{"formula": "Ir2NbTiCa", "sg": "#119", "case": "Ba_{Ca} defect, 1 in 5", "xc": "HSE", "substitution energy [eV]": 1.14}
{"formula": "L12 Pd3Fe", "case": "Pt_{Fe} defect, 1 in 8", "xc": "MACE-MPA-0 (machine-learned potential)", "substitution energy [eV]": 0.24}
{"formula": "Sn3Ge2Se10", "sg": "C2/m", "xc": "HSE12", "calculated band gap [eV]": 1.02}
{"formula": "Al4Ga6As5P3Sb2", "sg": "#5", "xc": "MACE-MPA-0+D3(BJ) (machine-learned potential)", "shear modulus (Hill average) [GPa]": 35.05, "Young's modulus (Hill average) [GPa]": 91.40, "highest zone-centre vibration of the computed cell [cm⁻¹]": 414.3, "energy of mixing from Ga3Al2P4Sb and Ga3Al2As4Sb in the Imm2 structure [meV/atom]": 4.170, "Poisson's ratio (Hill average)": 0.304, "Vickers hardness (empirical estimate) [GPa]": 5.293}
{"formula": "(110) Pd2PtMg3 surface", "sg": "#123", "case": "12.7 Å film", "xc": "HSE", "work function [eV]": 4.00}
{"formula": "Bi2CdCa2", "sg": "#36", "xc": "vdW-DF", "calculated gap between filled and empty levels [eV]": 0.173}
{"formula": "(010) SrHOBr surface", "sg": "#12", "case": "10.6 Å film", "xc": "HISS", "electron affinity [eV]": 1.31}
{"formula": "AlB2", "sg": "P6/mmm", "case": "(11-20) surface, 4.5 Å film", "xc": "HSE", "calculated band gap [eV]": 0.00}
{"formula": "(11-20) Al3Cu4 surface", "sg": "#160", "case": "4.1 Å film", "xc": "BLYP", "remark": "doubtful", "density of states within about 0.2 eV of the Fermi level [states/eV per atom]": 0.375}
{"formula": "Ga3TeSeS", "sg": "#8", "xc": "HISS+SOC", "calculated band gap [eV]": 2.03}
{"formula": "RhAu7", "sg": "Fm-3m", "case": "Ga substituting for Au (next to 12 Au), 1 in 28", "xc": "r²SCAN", "density of states within about 0.4 eV of the Fermi level [states/eV per atom]": 0.531}
{"formula": "TaV2Ru", "sg": "F-43m", "case": "(110) surface, 6.5 Å film", "xc": "HSE", "calculated band gap [eV]": 0.00}
{"formula": "MnNaKH6", "sg": "#216", "xc": "DD-r²SCANH", "calculated band gap [eV]": 5.58}
{"formula": "Ga7AlTe4Se4", "sg": "P3m1", "case": "Si substituting for Ga (site 5 of 7), 1 in 21", "xc": "r²SCAN+rVV10", "substitution energy [eV]": 1.57}
{"formula": "Hf2Sr3O7", "sg": "#68", "case": "S_{O} defect (site 2 of 3), 1 in 14", "xc": "LDA", "remark": "doubtful: it includes the strain energy of another functional's geometry", "substitution energy [eV]": 2.78}
{"formula": "NbTa2Hf3C6", "sg": "#2", "case": "neutral V_{C} defect (next to 3 Hf, 2 Nb and 1 Ta), 24-atom cell, from the pure elements", "xc": "OFR2", "remark": "doubtful: it includes the strain energy of another functional's geometry", "formation energy [eV]": 1.44}